We ran r2SCAN meta-GGA on a neutral Cd-on-Mg antisite in MgCd5S6 (P3m1) (48-atom cell) and found that its calculated largest eigenvalue gap in the neighborhood of the Fermi level is 1.806 eV and its calculated occupied-unoccupied gap is 1.806 eV.